{"compound": "gaseous InMeF(dmp)", "system": "name: (3-dimethylaminopropyl)fluoro(methyl)indium", "method": "ωB97X-D3(BJ)", "largest C-In-F angle [degrees]": 110, "smallest C-In-N angle [degrees]": 84, "largest C-In-N angle [degrees]": 107, "F-In-N angle [degrees]": 91}